At the WC level, a neutral P vacancy in CdSiP2 (I-42d) (40-atom cell) shows a calculated widest band gap in the vicinity of the Fermi level of 0.468 eV and a calculated E_LUMO − E_HOMO of 0.000 eV. In experiments on undoped CdSiP2 (chalcopyrite, I-42d), the band gap is 2.2 eV (0 K). At the DFT (r2SCAN) level, PdPt4Zr (#63) shows a cell parameter a of 3.951 angstrom, a lattice constant b of 11.96 angstrom, a cell length c of 8.076 angstrom, a theoretical density of 17.02 g cm⁻³, an average nearest-neighbour interatomic distance of 2.794 angstrom and a closest atom–atom distance of 2.783 angstrom. According to DFT (r2SCAN), CuPt3Co2(1 0 1) (#123) (5.2 Å thick film) has a magnetic moment of 0.88 μB per atom. At the vdW-DF2 level, P substituting for N in K3N (P63/mcm) (1 in 6) shows an electronic DOS in a window of about ±0.4 eV centered on the Fermi energy of 0.841 states/eV per atom.